With r2SCAN meta-GGA, we obtain for TbMo6S8 (R-3) a shear modulus of 48.1 GPa, a Young's modulus of 124 GPa, a Poisson ratio of 0.29, a density of 6.03 g/cm³, a hydrostatic bulk modulus of 91.2 GPa and a universal anisotropy index of 1.1. Calculations on monoclinic Nb$_{4}$Ir$_{3}$Pt (P2/m) with r2SCAN meta-GGA yield an elastic constant (C11) of 460 GPa, an elastic constant (C12) of 173 GPa, an elastic constant (C13) of 183 GPa, an elastic constant (C22) of 445 GPa, an elastic constant (C23) of 161 GPa and an elastic constant (C33) of 461 GPa. Calculations on BeMnPaO5 (C2/c) with r2SCAN+U yield a net moment of 0.5 μB/atom. With r2SCAN+rVV10, we obtain for rhombohedral PuCl$_{6}$ (R$\bar{3}$) an energy of formation of -1.4 eV/atom. Calculations on monoclinic C$_{18}$H$_{18}$O$_{4}$S$_{2}$ (C2) with r2SCAN+rVV10 yield an electrons per atom (filled shells, S 3p) of 3.9 and a band centre from the valence band top (filled shells, S 3p) of -2.85 eV. Calculations on triclinic C$_{24}$H$_{40}$O$_{6}$ (P$\bar{1}$) with HSE06 hybrid DFT yield a calculated band gap of 5.8 eV. With r2SCAN meta-GGA, we obtain for orthorhombic Zr$_{2}$TaC$_{3}$ (Pnma) a mean Bader basin volume (Zr) of 11.1 Å³, a mean Bader basin volume (Ta) of 11.6 Å³ and a mean Bader basin volume (C) of 13.4 Å³. Calculations on MgIrAl5 (P4/mmm) with r2SCAN meta-GGA yield an absorption of a small sphere in water (400 to 700 nm) of 12 μm²/μm³ and an absorption of a small sphere in water (700 to 1350 nm) of 3.3 μm²/μm³. With HSE06 hybrid DFT, we obtain for monoclinic Bi$_{2}$AlSe$_{4}$Br (C2/m) a calculated least direct gap of 1.97 eV, a calculated band gap with spin-orbit coupling of 1.55 eV and a calculated least direct gap with spin-orbit coupling of 1.66 eV. Calculations on monoclinic Cs$_{3}$ThNp$_{2}$Se$_{6}$ (C2/m) with HSE06 hybrid DFT yield a calculated band gap of 0.0 eV. With r2SCAN+rVV10, we obtain for monoclinic Y$_{6}$BiP$_{2}$Te$_{3}$ (C2/m) a field gradient Vzz (Bi) of 7.36 ×10²¹ V/m², a field gradient's asymmetry (Bi) of 0.70, a quadrupole coupling size (Bi) of 75.1 MHz, a highest NQR line (Bi) of 12.0 MHz, a field gradient Vzz (P) of -0.79 ×10²¹ V/m² and a field gradient's asymmetry (P) of 0.19. With r2SCAN meta-GGA, we obtain for trigonal LaYGa$_{2}$Al$_{2}$ (P$\bar{3}$m1) a mean interband ε2 from 800 to 2500 nm of 16. With r2SCAN meta-GGA, we obtain for tetragonal VMoFe$_{2}$ (P4/mmm) a plasma frequency of 4.82 eV, a rms Fermi velocity of 4.46 ×10⁵ m/s, a resistivity times mean free path of 10.4 ×10⁻¹⁶ Ω m², a lowest plasma frequency of 4.36 eV, a highest plasma frequency of 5.04 eV and a resistivity times mean free path along best axis of 9.63 ×10⁻¹⁶ Ω m². Calculations on tetragonal SrCu$_{4}$Sn$_{2}$ (I4/mcm) with r2SCAN meta-GGA yield a plasma frequency of 4.81 eV, a rms Fermi velocity of 7.77 ×10⁵ m/s, a resistivity times mean free path of 17.4 ×10⁻¹⁶ Ω m², a lowest plasma frequency of 4.70 eV, a highest plasma frequency of 5.02 eV and a resistivity times mean free path along best axis of 16.2 ×10⁻¹⁶ Ω m². Calculations on Ti2VZn2 (C2/m) with r2SCAN meta-GGA yield a resistivity times mean free path along worst axis of 28.9 ×10⁻¹⁶ Ω m². With r2SCAN+U+rVV10, we obtain for Rb2NaTiCl6 (C2/m) a mean electron mass of 10.00 m_e.